First-principles data

formula & space group & case & functional & remark & result \\
\hline
amorphous In-Ga-Zn oxide (In:Ga:Zn = 1:1:4) & - & O atom (bonded to 1 In and 3 Zn; 2.43 Å from the defect) at an O vacancy (charge +2; the missing O was bonded to 1 Ga and 2 Zn; nearest metals Zn at 2.1 Å, Zn at 2.3 Å, Ga at 2.9 Å, Zn at 3.1 Å and Zn at 3.2 Å) & r2SCAN & not checked against measurements; a learned potential made the glass; without the cell's charged background, about 0.2 eV higher per unit of positive charge; with the core hole its sign may differ & O 1s BE shift (initial state only) vs. mean O BE of the defect-free film -0.30 eV; initial-state O 1s core-level binding energy shift relative to the same atom in the defect-free structure 0.31 eV \\
monoclinic gallia & - & O vacancy complexed with a Be-for-Ga substitution, charge -1, on the O site with 3 Ga at 1.84 to 1.94 Å and the Ga site with 6 O at 1.94 to 2.07 Å, atom: Be with 3 O at 1.58 to 1.61 Å, part of the defect & PBEsol ΔSCF on r²SCAN geometries & such values missed their lab check, which had only other elements & ΔEB(Be 1s) relative to Be_Ga (q = -1) 0.58 eV \\
the reaction SiH2Cl2* → SiH2Cl* + Cl* on Co/Si-terminated CoSi(100) precovered with 3.2 Me-amd per nm² & - & 1.56 nm² cell, Me-amd: N,N'-dimethylacetamidinate & harmonic transition-state theory on r²SCAN+rVV10//rev-vdW-DF2 & the same calculation in rev-vdW-DF2 missed its lab check on clean surfaces' barriers; the layer rearranges into a lower form than its reference; the layer has a lower arrangement that the search missed; the slab's lower magnetic state isn't used & log₁₀(k_−1/s⁻¹), reverse step, per site with θ = 1 for each reacting adsorbate, T = 300 °C 1.1 \\
monoclinic hafnium dioxide & P21/c & Ta-for-Hf substitution complexed with a Sc-for-Hf substitution, charge -1, spin 1/2, about C1 symmetry, nucleus: O with 1 Ta at 2.02 Å and 2 Hf at 2.07 to 2.12 Å, 2.02 Å from the atom with the most spin & DD-PBE0 on HSE06 geometries & - & a_iso(¹⁷O) 3.78 MHz; A_dip(¹⁷O) (A∥ = A_iso + 2A_dip) -3.29 MHz; net unpaired spin inside the atomic Voronoi polyhedron 0.036 electrons \\